Computed values

Formula & Space group & Method & Shear modulus [GPa] & Young's modulus [GPa] \\
\hline
MgMnF4 & Cmmm & r2SCAN+U & 39 & 103 \\
Cs₂ZrTe₃ & Cmcm & r2SCAN & 5 & 12 \\
PbTi₃O₇ & C2 & r2SCAN & 63 & 167 \\
Mo2RuAl4B2 & I-4m2 & r2SCAN & 146 & 355 \\
Mn₂WSi & Fm3̄m & PBEsol & 142 & 369 \\
ZnBeSi₂N₄ & I4̄ & r2SCAN & 151 & 370 \\
Tb12P3Se10 & R3 & r2SCAN & 48 & 119 \\
Sn₅Sb₆ & R3̄m & r2SCAN & 20 & 53 \\
Cs3Au7In10 & P-3m1 & r2SCAN & 14 & 36 \\
SrCu10O6 & P21/c & r2SCAN+U & 10 & 29 \\
Ca₄ScN₃ & R3̄m & r2SCAN & 19 & 51 \\
MgWMoN₄ & R3m & r2SCAN & 216 & 524 \\
Zr₂Ni₂InBi & I4̄2d & r2SCAN+rVV10 & 73 & 183 \\
AgScTe₂ & R3̄m & r2SCAN+rVV10 & 20 & 53 \\
manganese metastannate & Pnma & r2SCAN+U & 84 & 217 \\
TlGaAl₂S₅ & Pna2₁ & r2SCAN & 19 & 47 \\
germanium(II) selenide & Cmcm & r2SCAN+D4 & 17 & 42 \\
ordered Ga₂Te₁.₇₅Se₁.₂₅ & P1 & r2SCAN+rVV10 & 22 & 54 \\
Rb₃Cd₇TlIn₃Sb₁₃ & Cm & r2SCAN+rVV10 & 20 & 50 \\
Hg₄Ni₄OF₁₃ & F4̄3m & r2SCAN & 32 & 87 \\
KNbO₂ & P6₃/mmc & r2SCAN & 97 & 241 \\
Hg₃GeTe₅ & C222₁ & r2SCAN+rVV10 & 13 & 33 \\
La6Ir3O & Cmc21 & r2SCAN & 14 & 38 \\
V₃Cr₃Al₂ & Ia3̄d & r2SCAN & 80 & 190 \\
Ba₄PtSb₂ & I4̄2d & r2SCAN+rVV10 & 15 & 40 \\
Ba₃Tm₂Lu₂O₉ & R3 & r2SCAN & 57 & 148 \\
SnTaS₂ & P6₃/mmc & PBEsol & 31 & 83 \\
ordered Sn₀.₅Ge₀.₅S & P2₁ & r2SCAN+rVV10 & 8 & 22 \\
LiTaO₂ & R3̄m & r2SCAN+rVV10 & 104 & 261 \\
Al₃BS₆ & P2₁ & r2SCAN & 22 & 56 \\
BaAu₂S₂ & I4₁/amd & r2SCAN+rVV10 & 11 & 30 \\
YSn & Cmcm & r2SCAN & 37 & 95 \\